Computed values

Hf substituting for Pu in PuAl2 [Fd-3m] (1 in 16) was studied in PBEsol (remark: doubtful: the moment doesn't fit the electron count, so bands are partly filled on this k-mesh), where its net spin moment of the cell equals 5.561 μB and its largest spin moment on one atom equals 4.886 μB.